Computed values

Compound, Symmetry, System, Functional, Remark, Isotropic ²⁷Al hyperfine coupling a [MHz], Axial ²⁷Al hyperfine coupling b (A∥ = a + 2b) [MHz]
alpha-Al2O3, #167, "N on the O site adjacent to Zr on the Al site, charge +1, spin 1/2, about C1 symmetry, nucleus: Al with 5 O at 1.86 to 2.00 Å and 1 N at 1.91 Å, 1.91 Å from the atom with the most spin", HSE, the isotropic part lacks core polarization, -20.5, 1.23
wurtzite AlN, P63mc, "vanadium (V, which isn't a vacancy) on Al's site, charge -1, spin 3/2, about C1 symmetry, nucleus: Al with 4 N at 1.84 to 1.91 Å, 3.14 Å from the atom with the most spin", HSE, the isotropic part lacks core polarization, 5.38, 0.48